DFT results

With r²SCAN molecular dynamics, we obtain for the recoil ejection of SiF from the surface of hydrogen-terminated silicon (100)-(2×1) with singly capped dimer atoms and 6.8 × 10¹⁴ cm⁻² of fluorine in place of hydrogen (SiF with 3 Si-Si bonds to the surface given a translational kick straight out along the normal, its Si starting 1.51 Å under the highest atom, in a 1.18 nm² cell at 0 K) (remark: not checked against measurements) an outward kinetic energy left to the SiF once it has escaped (estimated after a recoil of 8.461 eV) of 0.31 eV and an outward kinetic energy left to the SiF once it has escaped (estimated after a recoil of 9.091 eV) of 1.13 eV.